Simulation summary

Within HSE06, KCuSe(11-20) surface (space group P6_3/mmc) (film 6.2 angstroms in thickness) is found to have an electron affinity χ of 2.27 eV.
L12 TaIr3 (space group Pm-3m) was studied in r2SCAN+SOC, where its average DOS within approximately ±0.4 eV of the Fermi level equals 0.378 states/eV per atom.
A substitutional Pb impurity at the Zn site in Zn2PN3 (space group Cmc2_1) (1 in every 12 substituted) was studied in MACE-MPA-0+D3(BJ) (machine-learned potential), where its substitution energy equals 3.00 eV.
Within HSE06, a substitutional Zr impurity at the Ti site in TiCuAl4 (space group I4/mmm) (1 in every 4 substituted) is found to have an average DOS within approximately ±0.4 eV of the Fermi level of 0.594 states/eV per atom.